Simulation summary

DFT (r2SCAN) predicts that Zr2FeZn [P4/mmm] has a bare conduction-electron plasma energy E$_{p}$ of 3.93 eV, a lowest of the three principal unscreened plasma energies of 3.57 eV, a lowest plasmon energy ħω_pl of 16.09 eV, a solar absorptance at zero transmittance of 45 %, a visible light transmission (VLT) through a 10 nm film of 23 % and a width of the photon-energy range with hyperbolic dispersion of 0.00 eV.
DFT (r2SCAN) predicts that orthorhombic Cu$_{3}$Al [Pmmm] has a bare conduction-electron plasma energy E$_{p}$ of 8.55 eV, a lowest of the three principal unscreened plasma energies of 8.33 eV, a lowest plasmon energy ħω_pl of 14.67 eV, a localized surface plasmon resonance quality factor −ε$_{1}$/ε$_{2}$ at 633 nm of 2.4, a solar absorptance at zero transmittance of 22 % and a visible light transmission (VLT) through a 10 nm film of 46 %.
DFT (r2SCAN) predicts that tetragonal MgAuZn [I4mm] has a bare conduction-electron plasma energy E$_{p}$ of 7.73 eV, a lowest of the three principal unscreened plasma energies of 7.56 eV, a lowest plasmon energy ħω_pl of 11.15 eV, a localized surface plasmon resonance quality factor −ε$_{1}$/ε$_{2}$ at 633 nm of 0.63, a solar absorptance at zero transmittance of 28 % and a visible light transmission (VLT) through a 10 nm film of 24 %.
DFT (r2SCAN) predicts that trigonal La$_{2}$NiPt$_{3}$In$_{2}$ [P3m1] has a bare conduction-electron plasma energy E$_{p}$ of 4.43 eV, a lowest of the three principal unscreened plasma energies of 3.22 eV, a lowest plasmon energy ħω_pl of 12.16 eV, a localized surface plasmon resonance quality factor −ε$_{1}$/ε$_{2}$ at 633 nm of 0.16, a solar absorptance at zero transmittance of 41 % and a visible light transmission (VLT) through a 10 nm film of 34 %.
DFT (r2SCAN) predicts that orthorhombic Li$_{13}$Cd$_{3}$ [Amm2] has a bare conduction-electron plasma energy E$_{p}$ of 4.85 eV, a lowest of the three principal unscreened plasma energies of 4.65 eV, a lowest plasmon energy ħω_pl of 8.14 eV, a localized surface plasmon resonance quality factor −ε$_{1}$/ε$_{2}$ at 633 nm of 2.7, a solar absorptance at zero transmittance of 17 % and a visible light transmission (VLT) through a 10 nm film of 53 %.
DFT (r2SCAN) predicts that monoclinic WPt$_{4}$Cu [C2/m] has a bare conduction-electron plasma energy E$_{p}$ of 6.03 eV, a lowest of the three principal unscreened plasma energies of 4.09 eV, a localized surface plasmon resonance quality factor −ε$_{1}$/ε$_{2}$ at 633 nm of 0.22, a solar absorptance at zero transmittance of 32 %, a visible light transmission (VLT) through a 10 nm film of 16 % and a width of the photon-energy range with hyperbolic dispersion of 0.00 eV.
DFT (r2SCAN) predicts that hexagonal Mg$_{3}$RuRh$_{2}$In$_{3}$ [P-62m] has a bare conduction-electron plasma energy E$_{p}$ of 4.37 eV, a lowest of the three principal unscreened plasma energies of 3.80 eV, a lowest plasmon energy ħω_pl of 14.11 eV, a localized surface plasmon resonance quality factor −ε$_{1}$/ε$_{2}$ at 633 nm of 0.24, a solar absorptance at zero transmittance of 38 % and a visible light transmission (VLT) through a 10 nm film of 29 %.
DFT (r2SCAN) predicts that tetragonal ScZr$_{2}$SnC [P4/mmm] has a bare conduction-electron plasma energy E$_{p}$ of 3.58 eV, a lowest of the three principal unscreened plasma energies of 3.47 eV, a lowest plasmon energy ħω_pl of 16.72 eV, a solar absorptance at zero transmittance of 51 %, a visible light transmission (VLT) through a 10 nm film of 29 % and a width of the photon-energy range with hyperbolic dispersion of 0.00 eV.
DFT (r2SCAN) predicts that tetragonal Zr$_{2}$Ga$_{2}$Al [P4/mbm] has a bare conduction-electron plasma energy E$_{p}$ of 2.93 eV, a lowest of the three principal unscreened plasma energies of 2.38 eV, a lowest plasmon energy ħω_pl of 16.22 eV, a solar absorptance at zero transmittance of 47 %, a visible light transmission (VLT) through a 10 nm film of 20 % and a width of the photon-energy range with hyperbolic dispersion of 0.00 eV.
DFT (r2SCAN) predicts that Ir2CuZn [C2/m] has a bare conduction-electron plasma energy E$_{p}$ of 5.48 eV, a lowest of the three principal unscreened plasma energies of 3.67 eV, a lowest plasmon energy ħω_pl of 15.97 eV, a localized surface plasmon resonance quality factor −ε$_{1}$/ε$_{2}$ at 633 nm of 0.24, a solar absorptance at zero transmittance of 35 % and a visible light transmission (VLT) through a 10 nm film of 17 %.
DFT (r2SCAN) predicts that hexagonal Zr$_{2}$Co$_{3}$Sn [P6$_{3}$/mmc] has a bare conduction-electron plasma energy E$_{p}$ of 1.56 eV, a lowest of the three principal unscreened plasma energies of 1.51 eV, a lowest plasmon energy ħω_pl of 16.97 eV, a solar absorptance at zero transmittance of 41 %, a visible light transmission (VLT) through a 10 nm film of 18 % and a width of the photon-energy range with hyperbolic dispersion of 0.00 eV.
DFT (r2SCAN) gives rhombohedral Zr$_{2}$CN [R-3m] a bare conduction-electron plasma energy E$_{p}$ of 6.55 eV, a lowest of the three principal unscreened plasma energies of 6.38 eV, a lowest plasmon energy ħω_pl of 15.28 eV, a localized surface plasmon resonance quality factor −ε$_{1}$/ε$_{2}$ at 633 nm of 0.45, a solar absorptance at zero transmittance of 42 % and a visible light transmission (VLT) through a 10 nm film of 71 %.